PBEsol gives the band of the O-H stretch of weakly hydrogen-bonded OH bonded to Hf and Si (one mode per cell) at the reacting site before the step O-H* + (O)2HfCl2* → (O)3HfCl* + HCl (earlier: HfCl4 binds at O-H and loses Cl as HCl, then the grafted group loses Cl as HCl to another O-H) on amorphous SiO$_2$ surface with 4.1 OH groups per nm² (A$_{cell}$ = 1.5 nm²) (remark: not checked against measurements; one small patch, and a learned potential made the glass; rough, from few k-points) an infrared intensity (per cell, summed over both in-plane directions) of 69 km/mol.